First-principles data

TiO2(B) [C2/m] by optB88-vdW (remark: doubtful: it includes the strain energy of another functional's geometry) → formation energy -3.42 eV/atom; vs measured: TiO2 (phase not stated): formation enthalpy = -939.7 kJ/mol (298.15 K)
Ba2HfNbO6 [Fm-3m] by rMS-RPBEl → formation energy -2.95 eV/atom
Li2AgAsSe2S2 [Fmm2] by r²SCAN → formation energy -0.64 eV/atom
La2Ru5Si4 [Fmmm] by PBEsol → formation energy -0.76 eV/atom
Sn2Sb3O10 [C2/m] by PBEsol → formation energy -1.47 eV/atom
Ba4Hg2AsP3 [Cm] by MS1 (remark: doubtful: it includes the strain energy of another functional's geometry) → formation energy -0.96 eV/atom
MgCu2In [Fm-3m] by r²SCAN → formation energy -0.09 eV/atom
AgCuAl [P21/m] by optPBE-vdW (remark: doubtful: it includes the strain energy of another functional's geometry) → formation energy -0.07 eV/atom
InAlGaSe3 [Cm] by r2SCAN+D3(BJ) → formation energy -0.69 eV/atom
Ca2BiS [R-3m] by PET-OMat-S (machine-learned potential) → formation energy -1.39 eV/atom
In4AlGa3S6Se2, sheet by PET-OMat-S (machine-learned potential) → formation energy -0.61 eV/atom
CaSnTeO6 [P312] by r²SCAN → formation energy -1.95 eV/atom
Co4Pt6Ni2Cu3Au [P1] by HSE06 (remark: doubtful: it includes the strain energy of another functional's geometry) → formation energy -0.23 eV/atom
Hg3STe2 [Imm2] by r2SCAN+D4 → formation energy -0.19 eV/atom
Cu2MoSe4 [P-42m], sheet, 1 layer by LDA (remark: doubtful: it includes the strain energy of another functional's geometry) → formation energy -0.22 eV/atom
Co2Ni2PdPt5Cu6 [P1] by r²SCAN → formation energy -0.01 eV/atom